Fe5IrSi2 (space group #160) | r²SCAN | bulk modulus B 207 GPa
NbMo5(133) surface (space group #65) | r2SCAN+rVV10 | surface energy 3.4 J m-2